Computed values

crystal; space group; case; method; remark; result
reaction Ti(N(CH3)2)2Cl2(g) + 2 SiHCl3(g) + 2 H2(g) → TiSi2(s) + 2 CH3NCH2(g) + 8 HCl(g); -; -; ωB97M-V with measured sublimation enthalpies and rev-vdW-DF2's formation energy of the solid; this method missed its lab check; enthalpy of reaction at 298 K 7.90 eV
one Sr atom on free-standing monolayer 1H-NbS2 with one S vacancy in the upper face; -; -; RPBE on rev-vdW-DF2 geometries; "the same calculation in r2SCAN+rVV10 missed its lab check; a site away from the opening is lower"; "E_ads at the most favorable site, referenced to the isolated atom, positive for binding 3.79 eV; most favorable site energy, adatom on the perfect sheet as reference 0.68 eV"
hydroxylated α-cristobalite SiO2(101) (single silanols, 4.9 OH/nm²); -; band of the O-H stretch of weakly hydrogen-bonded OH bonded to Si (one mode per cell) at the reacting site before the step O-HfCl3* + NH3 → O-HfCl2(NH2)* + HCl (earlier: HfCl4 binds at O-H and loses Cl as HCl), A_cell = 1.6 nm²; DFT (PBEsol); not checked against measurements; infrared intensity per cell for polarization perpendicular to the surface 1.2 km/mol
sapphire (alumina); -; Li incorporated on the Al sublattice (Li_Al), charge -1, spin 1/2, about C1 symmetry, nucleus: O with 3 Al at 1.80 to 1.86 Å and 1 Li at 2.23 Å, 2.69 Å from the atom with the most spin; HSE06 hybrid DFT; -; "smallest-magnitude principal value of the ¹⁷O hyperfine tensor 0.75 MHz; ¹⁷O HFC principal value Aii (second largest in magnitude) 0.80 MHz; ¹⁷O HFC principal value Aii (greatest in magnitude) -13.5 MHz; A_iso^core(¹⁷O) 3.63 MHz"
cubic diamond (carbon); -; substitutional Cd (Cd_C), charge +1, spin 3/2, about Td symmetry, nucleus: C with 4 C at 1.49 to 1.56 Å, 1.49 Å from the atom with the most spin, mean of 12 alike; r²SCAN on HSE06 geometries; in a test radical the isotropic part was over 25% off the all-electron value; "A_iso(¹³C) -5.24 MHz; dipolar part of the ¹³C hyperfine interaction, (A∥ − A_iso)/2 0.82 MHz"
aluminum nitride (AlN); P6_3mc; Ni substituting for Al at a mixed (a+c) threading dislocation, b = (1/3)⟨11-23⟩, u = [0001], gliding on (1-100), lowest-energy core of those found, linear defect density 1/(10.0 Å); r2SCAN meta-GGA; "this method missed its lab check in Si; may not be converged with the cell's size"; "dislocation binding energy of the defect with charge -1, positive if attractive 1.90 eV; dislocation binding energy of the defect with charge 0, positive if attractive 1.96 eV; dislocation binding energy of the defect with charge -2, positive if attractive 3.17 eV"
gaseous As(SMe)3⁺; -; doublet, cation of: tris(methanethiolato)arsine; ωB97X-D3(BJ); -; "Hirshfeld charge of the arsenic atom 0.33 e; Hirshfeld charge on each methanethiolato ligand 0.22 e; Hirshfeld spin population ρ_spin(As) 0.37; Hirshfeld spin population on each methanethiolato ligand 0.21"
the product complex of the gas-phase protolysis Ni(CH2CHCH2)Cp + HN(CH3)2 → Ni(N(CH3)2)Cp + CH3CHCH2; -; singlet; ωB97X-D3(BJ); -; "distance between the H and C atoms that become bonded in the reaction 1.10 Å; hydrogen-carbon bond order from Mayer analysis for the bond that the reaction forms 0.95"
ScF3(100) at its sixfold site; -; reaction Sc* + F* + CH3OH(g) → Sc(OCH3)* + HF(g) at a top Sc atom (originally bonded to 6 F), 1.62 nm² cell; ωB97M-V//r²SCAN+rVV10; not checked against measurements; reaction energy of ligand uptake 0.26 eV
product complex for the gas-phase ligand-exchange reaction Hf(CH3O)4 + SiH2Cl2 → Hf(CH3O)3Cl + SiH2ClOCH3; -; 2S+1 = 1; ωB97X-D3(BJ); -; "relative entropy at 298 K and 1 bar (vs. separated reactants) -191.8 J/(mol K); O···Si separation in the additional bonding contact between the reactants 1.93 Å; Mayer bond order of the additional O–Si bond between the two reactants 0.50; net charge of the first reactant fragment from Hirshfeld population analysis 0.31 e"
clean Si0.5Ge0.5(100) with the p(2×2) buckled-dimer reconstruction; -; recoil ejection of Ge from the surface, outward normal impulse on the germanium atom, bound to the surface via 3 silicon neighbors and recessed 0.05 Å from the highest atom, 1.22 nm² simulation cell at 0 K; HSE06 on r²SCAN geometries; not checked against measurements; frozen-geometry removal energy E_rem of neutral Ge 5.92 eV
Zn4SeS3; P-43m; Si incorporated on the S sublattice (Si_S), ordered alloy; DD-RSH-CAM; -; "(2+/4+) thermodynamic transition level above the valence band edge 1.04 eV; (2+/4+) thermodynamic transition level below the conduction band edge 2.66 eV; (-/0) thermodynamic transition level above the valence band edge 2.22 eV; (-/0) thermodynamic transition level below the conduction band edge 1.48 eV; (2-/-) thermodynamic transition level above the valence band edge 2.94 eV; (2-/-) thermodynamic transition level below the conduction band edge 0.77 eV"